{"compound": "SnNi₄Sr₂Sb₃", "space_group": "P-4m2, #115", "system": "119Sn Mössbauer spectrum", "method": "DFT-r2SCAN", "isomer shift against CaSnO3 or SnO2 (Sn) [mm/s]": 1.91, "quadrupole splitting (Sn) [mm/s]": 1.51, "field gradient Vzz (Sn) [×10²¹ V/m²]": -18.2, "field gradient's asymmetry (Sn)": 0.00}
{"compound": "C₈H₃₄Al₂N₆O₁₆P₄", "space_group": "P-1, #2", "method": "r2SCAN+rVV10", "nearest neighbours (N–H) [Å]": 1.03, "nearest neighbours (H–C) [Å]": 1.09, "nearest neighbours (P–O) [Å]": 1.51, "nearest neighbours (Al–O) [Å]": 1.74}
{"compound": "CsNa2Ge17", "space_group": "Fd-3m", "method": "DFT-r2SCAN", "nearest neighbours (Ge–Ge) [Å]": 2.49, "nearest neighbours (Na–Ge) [Å]": 3.37, "nearest neighbours (Cs–Ge) [Å]": 4.16}
{"compound": "LaAg7Al5", "space_group": "Imm2", "method": "DFT-r2SCAN", "permittivity at 633 nm (ε1)": -11, "permittivity at 633 nm (ε2)": 23}